## Au9 Ca2 Sn1 (#166), Mössbauer hyperfine parameters of 119Sn
r2SCAN results
Sn Mössbauer shift δ (w.r.t. CaSnO$_{3}$ or SnO$_{2}$): 3.21 mm/s
quadrupole splitting ΔE$_{Q}$ of Sn: 0.84 mm/s
principal EFG component V$_{zz}$ at the Sn site: -10.1 ×10²¹ V/m²
EFG asymmetry (Sn): 0.00

## C$_{6}$H$_{8}$N$_{3}$O$_{9}$PPb (#2)
r2SCAN+rVV10 results
principal EFG component V$_{zz}$ at the Pb site: -19.4 ×10²¹ V/m²
EFG asymmetry (Pb): 0.16
principal EFG component V$_{zz}$ at the P site: 2.75 ×10²¹ V/m²
EFG asymmetry (P): 0.33

## Nb1 Si6 W2 (#21)
r2SCAN results
mean net atomic charge of Nb from Bader analysis: 0.84 e
mean net atomic charge of W from Bader analysis: 0.19 e
mean net atomic charge of Si from Bader analysis: -0.20 e

## Ag1 Au1 Ba4 O1 (#63)
r2SCAN results
interband ε$_{2}$ at 0.5 eV: 39
interband ε$_{2}$ at 0.75 eV: 33
interband ε$_{2}$ at 1 eV: 23
interband ε$_{2}$ at 1.25 eV: 10
interband ε$_{2}$ at 1.5 eV: 7.1
interband ε$_{2}$ at 2 eV: 5.7

## Pd5AlSb (P4/mmm)
r2SCAN results
unscreened Drude ħω_p: 4.40 eV
lowest of the three principal unscreened plasma energies: 4.30 eV
plasmonic quality factor −ε$_{1}$/ε$_{2}$ at 633 nm: 0.48
solar-weighted absorptance of an optically thick sample: 35 %
fraction of daylight transmitted by a 10-nm-thick film: 29 %
hyperbolic spectral bandwidth Δ(ħω): 0.00 eV

## Ba1 Hf2 O5 (#12)
r2SCAN results
B/G: 2.17
compressional wave velocity: 5.15 km/s
shear sound velocity: 2.75 km/s
Debye-averaged speed of sound: 3.07 km/s
θ$_{D}$: 372 K
minimum lattice thermal conductivity: 0.98 W/(m K)

## Nb3CuC (Cmcm)
r2SCAN results
DOS at the Fermi level: 0.81 per eV per atom

## Co1 Ga2 Sc1 (#63)
r2SCAN results
CIELAB lightness L*: 76
CIELAB a* (+ red, − green): 1
CIELAB yellow-blue coordinate b*: 1
CIELAB chroma C*: 1

## Fe1 Ni3 Pt1 (#2)
r2SCAN results
elastic tensor component C$_{11}$: 347 GPa
elastic tensor component C$_{12}$: 136 GPa
elastic tensor component C$_{13}$: 159 GPa
elastic tensor component C$_{22}$: 346 GPa
elastic tensor component C$_{23}$: 150 GPa
elastic tensor component C$_{33}$: 341 GPa

## Ag1 Nb3 O8 (#72)
r2SCAN results
mean net atomic charge of Ag from Bader analysis: 0.75 e
mean net atomic charge of Nb from Bader analysis: 2.88 e
mean net atomic charge of O from Bader analysis: -1.17 e

## Ca1 Mg8 Rh4 (#139)
r2SCAN results
4d orbital population per Rh atom (occupied states): 8.9
centre of gravity of the occupied Rh 4d states with respect to the Fermi energy: -1.92 eV

## Al2 Au3 Y1 (#65)
r2SCAN results
4d orbital population per Y atom (occupied states): 2.1
centre of gravity of the occupied Y 4d states with respect to the Fermi energy: -2.63 eV
5d orbital population per Au atom (occupied states): 9.6
centre of gravity of the occupied Au 5d states with respect to the Fermi energy: -5.46 eV
3p orbital population per Al atom (occupied states): 2.6
centre of gravity of the occupied Al 3p states with respect to the Fermi energy: -3.89 eV